Calculated properties

wurtzite aluminum nitride (space group #186), (0001) biaxial strain, ε = -0.75% by GW (G0W0@PBE) => computed energy gap 6.02 eV [experiment: unstrained AlN (hexagonal, P63mc): band gap = 6.0 eV]